Calculated properties

We ran r2SCAN on Cs3HSe2O8 (P2_1/m, monoclinic) and found that its electrons per atom (filled shells, Cs 5p) is 6.0, its band centre from the valence band top (filled shells, Cs 5p) is -5.71 eV, its electrons per atom (filled shells, H 1s) is 0.4, its band centre from the valence band top (filled shells, H 1s) is -7.00 eV, its electrons per atom (filled shells, Se 4p) is 1.4 and its band centre from the valence band top (filled shells, Se 4p) is -4.90 eV.
We ran r2SCAN on AlZnYGe2 (P3m1, trigonal) and found that its electrons per atom (filled shells, Ge 4s) is 1.4, its band centre from the Fermi level (filled shells, Ge 4s) is -9.24 eV, its electrons per atom (filled shells, Ge 4p) is 3.5 and its band centre from the Fermi level (filled shells, Ge 4p) is -3.07 eV.
When CdIn6Cl8 (R-3) is calculated with r²SCAN+rVV10, the electrons per atom (filled shells, Cd 4d) is 10, the band centre from the valence band top (filled shells, Cd 4d) is -7.85 eV, the electrons per atom (filled shells, In 5s) is 1.8, the band centre from the valence band top (filled shells, In 5s) is -2.17 eV, the electrons per atom (filled shells, In 5p) is 0.9 and the electrons per atom (filled shells, Cl 3p) is 5.5.
When Al7Cu10 (C2/m, monoclinic) is calculated with r2SCAN, the electrons per atom (filled shells, Cu 3d) is 9.7, the band centre from the Fermi level (filled shells, Cu 3d) is -3.85 eV, the electrons per atom (filled shells, Al 3p) is 2.5 and the band centre from the Fermi level (filled shells, Al 3p) is -3.91 eV.
When TeSO4 (Cc, monoclinic) is calculated with r2SCAN, the electrons per atom (filled shells, O 2p) is 4.8 and the band centre from the valence band top (filled shells, O 2p) is -3.68 eV.
We ran r2SCAN on Fr2SnN6H12 (P-3, trigonal) and found that its electrons per atom (filled shells, H 1s) is 0.4 and its band centre from the valence band top (filled shells, H 1s) is -5.86 eV.
When TiMnPd4 (C2/m) is calculated with r2SCAN, the electrons per atom (filled shells, Ti 3d) is 2.7, the band centre from the Fermi level (filled shells, Ti 3d) is -2.48 eV, the electrons per atom (filled shells, Mn 3d) is 5.4, the band centre from the Fermi level (filled shells, Mn 3d) is -3.13 eV, the electrons per atom (filled shells, Pd 4d) is 9.3 and the band centre from the Fermi level (filled shells, Pd 4d) is -3.15 eV.
When Nb2YGe2 (I4/mmm, tetragonal) is calculated with r2SCAN, the electrons per atom (filled shells, Y 4d) is 2.0, the band centre from the Fermi level (filled shells, Y 4d) is -2.62 eV, the electrons per atom (filled shells, Nb 4d) is 4.3, the band centre from the Fermi level (filled shells, Nb 4d) is -2.11 eV, the electrons per atom (filled shells, Ge 4s) is 1.2 and the band centre from the Fermi level (filled shells, Ge 4s) is -9.37 eV.
When GaPt (P2_13, cubic) is calculated with r2SCAN, the electrons per atom (filled shells, Pt 5d) is 9.0, the band centre from the Fermi level (filled shells, Pt 5d) is -3.74 eV, the electrons per atom (filled shells, Ga 4s) is 1.1, the band centre from the Fermi level (filled shells, Ga 4s) is -7.47 eV, the electrons per atom (filled shells, Ga 4p) is 2.2 and the band centre from the Fermi level (filled shells, Ga 4p) is -4.70 eV.
When GaCoFe2C (C2/m, monoclinic) is calculated with r2SCAN, the electrons per atom (filled shells, Fe 3d) is 6.6, the band centre from the Fermi level (filled shells, Fe 3d) is -2.90 eV, the electrons per atom (filled shells, Co 3d) is 7.7, the band centre from the Fermi level (filled shells, Co 3d) is -2.30 eV, the electrons per atom (filled shells, Ga 4s) is 1.3 and the band centre from the Fermi level (filled shells, Ga 4s) is -7.59 eV.
We ran r2SCAN on Ga3Ni2La (P6/mmm, hexagonal) and found that its electrons per atom (filled shells, La 5d) is 2.3, its band centre from the Fermi level (filled shells, La 5d) is -2.44 eV, its electrons per atom (filled shells, La 4f) is 0.2, its band centre from the Fermi level (filled shells, La 4f) is -1.66 eV, its electrons per atom (filled shells, Ni 3d) is 8.9 and its band centre from the Fermi level (filled shells, Ni 3d) is -1.72 eV.
When Pd9Mg2La (P4/mmm, tetragonal) is calculated with r2SCAN, the electrons per atom (filled shells, La 5d) is 2.2, the band centre from the Fermi level (filled shells, La 5d) is -2.98 eV, the electrons per atom (filled shells, La 4f) is 0.3, the band centre from the Fermi level (filled shells, La 4f) is -2.37 eV, the electrons per atom (filled shells, Pd 4d) is 9.4 and the band centre from the Fermi level (filled shells, Pd 4d) is -2.52 eV.
When Sn2GeAsP2 (Fmm2, orthorhombic) is calculated with r2SCAN, the electrons per atom (filled shells, Sn 5s) is 1.5, the band centre from the Fermi level (filled shells, Sn 5s) is -7.26 eV, the electrons per atom (filled shells, Sn 5p) is 2.1, the electrons per atom (filled shells, Ge 4s) is 1.6, the band centre from the Fermi level (filled shells, Ge 4s) is -7.97 eV and the electrons per atom (filled shells, Ge 4p) is 2.3.
We ran r²SCAN+rVV10 on Tl6IBr3F2 (C2/m, monoclinic) and found that its electrons per atom (filled shells, Tl 6s) is 1.8, its band centre from the valence band top (filled shells, Tl 6s) is -3.88 eV, its electrons per atom (filled shells, Tl 6p) is 0.8, its band centre from the valence band top (filled shells, Tl 6p) is -3.02 eV, its electrons per atom (filled shells, I 5p) is 5.2 and its band centre from the valence band top (filled shells, I 5p) is -1.28 eV.
When Co12Pr2P7 (P-6, hexagonal) is calculated with r2SCAN, the electrons per atom (filled shells, Pr 5d) is 2.7, the band centre from the Fermi level (filled shells, Pr 5d) is -3.40 eV, the electrons per atom (filled shells, Co 3d) is 7.9, the band centre from the Fermi level (filled shells, Co 3d) is -2.25 eV, the electrons per atom (filled shells, P 3p) is 3.7 and the band centre from the Fermi level (filled shells, P 3p) is -5.22 eV.
We ran r2SCAN on Y3Cu4Au2 (C2/m) and found that its electrons per atom (filled shells, Y 4d) is 2.2, its band centre from the Fermi level (filled shells, Y 4d) is -2.54 eV, its electrons per atom (filled shells, Cu 3d) is 9.7, its band centre from the Fermi level (filled shells, Cu 3d) is -3.03 eV, its electrons per atom (filled shells, Au 5d) is 9.6 and its band centre from the Fermi level (filled shells, Au 5d) is -5.30 eV.
We ran r2SCAN on Mg2AgN (Cmcm) and found that its electrons per atom (filled shells, Ag 4d) is 9.9, its band centre from the Fermi level (filled shells, Ag 4d) is -5.09 eV, its electrons per atom (filled shells, N 2p) is 5.0 and its band centre from the Fermi level (filled shells, N 2p) is -3.09 eV.
When CrAuO2 (R-3m, rhombohedral) is calculated with r²SCAN+U, the electrons per atom (filled shells, Au 5d) is 9.5, the band centre from the valence band top (filled shells, Au 5d) is -3.42 eV, the electrons per atom (filled shells, Cr 3d) is 4.1, the band centre from the valence band top (filled shells, Cr 3d) is -3.24 eV, the electrons per atom (filled shells, O 2p) is 5.0 and the band centre from the valence band top (filled shells, O 2p) is -5.10 eV.
We ran r²SCAN+rVV10 on BaCu2Te2Se6 (P-1) and found that its electrons per atom (filled shells, Te 5p) is 3.8, its band centre from the valence band top (filled shells, Te 5p) is -3.28 eV, its electrons per atom (filled shells, Se 4p) is 4.6 and its band centre from the valence band top (filled shells, Se 4p) is -2.89 eV.
When C6H9ClN2O6S (P2_1, monoclinic) is calculated with r²SCAN+rVV10, the electrons per atom (filled shells, N 2p) is 4.1, the band centre from the valence band top (filled shells, N 2p) is -5.96 eV, the electrons per atom (filled shells, S 3p) is 1.6, the band centre from the valence band top (filled shells, S 3p) is -6.79 eV, the electrons per atom (filled shells, Cl 3p) is 1.4 and the band centre from the valence band top (filled shells, Cl 3p) is -7.45 eV.
We ran r²SCAN+rVV10 on ordered K0.5Na0.5InCl4 (I-4, tetragonal) and found that its electrons per atom (filled shells, K 3p) is 6.0, its band centre from the valence band top (filled shells, K 3p) is -10.78 eV, its electrons per atom (filled shells, In 5s) is 0.8, its band centre from the valence band top (filled shells, In 5s) is -5.91 eV, its electrons per atom (filled shells, In 5p) is 1.3 and its electrons per atom (filled shells, Cl 3p) is 5.5.
We ran r²SCAN+U on distorted infinite-layer FeCaO2 and found that its electrons per atom (filled shells, Fe 3d) is 6.1, its band centre from the valence band top (filled shells, Fe 3d) is -3.56 eV, its electrons per atom (filled shells, O 2p) is 5.3 and its band centre from the valence band top (filled shells, O 2p) is -3.03 eV.
When Bi4O4I3Cl (Amm2) is calculated with r²SCAN+rVV10, the electrons per atom (filled shells, I 5p) is 5.3, the band centre from the valence band top (filled shells, I 5p) is -1.30 eV, the electrons per atom (filled shells, Cl 3p) is 5.5 and the band centre from the valence band top (filled shells, Cl 3p) is -2.21 eV.
We ran r2SCAN on RhBaRbH6 (F-43m, cubic) and found that its electrons per atom (filled shells, Rb 4p) is 6.0, its band centre from the valence band top (filled shells, Rb 4p) is -9.28 eV, its electrons per atom (filled shells, Ba 5p) is 6.0, its band centre from the valence band top (filled shells, Ba 5p) is -11.62 eV, its electrons per atom (filled shells, Rh 4d) is 8.3 and its band centre from the valence band top (filled shells, Rh 4d) is -0.91 eV.